crystal; symmetry; functional; theoretical density [g/cm3]
CoZrF6; R-3m; r2SCAN+U; 3.32